Simulation summary

PET-OMat-S (machine-learned potential) predicts that La5Cd2Sn in I4/mcm has a formation enthalpy of -0.38 eV atom⁻¹. GGA-PBEsol gives ZnAl4Sb4S in #160 a formation enthalpy of -0.22 eV atom⁻¹. GGA-PBEsol gives MoSi3C4 in #42 (ordered, space group Aem2) a formation enthalpy of 0.20 eV atom⁻¹. GGA-PBEsol predicts that LiMnN in Pmn21 has a formation enthalpy of -0.58 eV atom⁻¹. GGA-PBEsol predicts that SrCaSi4O10 in #1 has a formation enthalpy of -2.97 eV atom⁻¹. r2SCAN meta-GGA predicts that the magnesium vanadium sulfide MgVS2 in #12 has a formation enthalpy of -1.44 eV atom⁻¹. DFT-LDA predicts that the strontium barium telluride SrBa2Te3 in #164 (remark: doubtful: it includes the strain energy of another functional's geometry) has a formation enthalpy of -1.76 eV atom⁻¹. SevenNet-l3i5 (machine-learned potential) predicts that Na4Au2I5Cl in C2/m has a formation enthalpy of -0.92 eV atom⁻¹. GGA-PBEsol predicts that the potassium telluride KTe3 in #12 has a formation enthalpy of -0.37 eV atom⁻¹. GGA-PBEsol gives intermetallic Mo2Ru3Ni3 in #187 a formation enthalpy of -0.05 eV atom⁻¹. GGA-PBEsol gives Y6Rh2Al5InGe4 in Amm2 a formation enthalpy of -0.90 eV atom⁻¹. MACE-MPA-0 (machine-learned potential) predicts that the lithium indium bismuth chloride Li2InBiCl6 in #148 has a formation enthalpy of -1.41 eV atom⁻¹.